Calculated properties

Q: What does RPBE give for interstitial B at the coincidence interface of Si-terminated NiSi2(111) with O-terminated α-quartz SiO2(0001) (one solute atom per 0.88 nm², matched at 7:4 surface cells, rotated by 19.1°, SiO2 strained by 2.4% and 2.4%) (remark: not checked against measurements; an idealized interface, with no sites tried inside the SiO2; the partner has distorted; may depend strongly on the coverage)?
A: The segregation energy for the energetically preferred site, interstitial solute in bulk NiSi2 as reference (negative = stable segregation) is -2.56 eV.

Task: estimate the DFT-PBEsol result for interstitial N at the coincidence interface of Si-terminated NiSi2(111) with N-terminated TiN(111) (one solute atom per 0.88 nm², matched at 7:12 surface cells, rotated by 10.9°, TiN strained by -2.8% and -2.8%) (remark: not checked against measurements; an idealized interface, with no sites tried inside the TiN).
Answer: segregation energy for the energetically preferred site, interstitial solute in bulk NiSi2 as reference (negative = stable segregation) -1.93 eV